Crystal & Space group & System & Method & Remark & Substitution energy [eV] \\
\hline
Hf3AlN & No. 63 & arsenic-for-aluminum substitution (As_Al), 1 out of 6 & MACE-MPA-0 (machine-learned potential) & - & -1.20 \\
GeSi6C & No. 38 & tin-for-silicon substitution (Sn_Si) (next to 1 C), 1 out of 24 & HSE06 & doubtful: it includes the strain energy of another functional's geometry & 0.85 \\